compound	system	method	remark	activation barrier from the adsorbed reactant [eV]
reaction Ru(EtCp)(dmpd)* → Ru(dmpd)* + (EtCp)* on Ru(0001) precovered with 10.1 H per nm²	1.59 nm² cell, dmpd: 2,4-dimethylpentadienyl	RPBE//rev-vdW-DF2	the layer rearranges into a higher form than its reference, and a lower one may exist; the search may have missed a lower arrangement of the layer; DFT didn't follow the whole path; the saddle is mainly another motion than the bond's breaking; the reactant is unbound in this method, so this means little	2.06
the reaction CH2C(O)CHC(C)O* → CHC(O)CHC(C)O* + H* on Mo(111)	-	rev-vdW-DF2	this method missed its lab check	1.17